{"formula": "free-standing (101) slab of polar orthorhombic (Pca21) HfO2 with 8 cation layers", "case": "polar axis c, with 3 HF taken up on each face per 36 Å² cell", "xc": "r2SCAN+rVV10", "remark": "not checked against measurements; includes the effect of the field from its faces' net charge; it may have no barrier to the lower form; only metastable", "excess stress per surface in the direction of the 5.01 Å cell edge (positive values tensile) [N/m]": -0.63, "excess stress per surface transverse to the 5.01 Å cell edge (positive values tensile) [N/m]": 0.00, "magnitude of the excess shear force per unit length per face along the 5.01 Å cell edge [N/m]": 0.56}